Computed values

Compound; Space group; Case; Theory; ΔH_f [eV per atom]
SnInScTe4; -; sheet; r²SCAN; -0.7
Ta4P5; I4/m; -; SevenNet-l3i5 (machine-learned potential); -0.7
Pb4SnSe2Te3; I4mm; -; r2SCAN+rVV10; -0.5
Rb2Ge2Se5; P2_1/c; -; vdW-DF-C09; -0.7